Nb2CoAlS2 (Pm), uniaxial [100] strain of -1.5% by DFT-r2SCAN → theoretical band gap 0.00 eV
chromium disilicide (CrSi2) (P6_422), uniaxial [0001] strain of -2.4% by DFT-HSE06 → theoretical smallest direct gap 1.573 eV [measured: unstrained CrSi2 (P6222): smallest direct gap = 0.67 eV (optical absorption)]
SnO2, sheet, -1% uniaxial strain in its plane, at right angles to a shortest lattice vector by DFT-PBEsol → mean electron effective mass 0.36 electron masses
NbW2Mo (Pm), uniaxial [100] strain of -0.75% by DFT-r2SCAN → longest distance from Mo to its first shell of neighbours 2.797 Å, mean transverse strain 0.254 %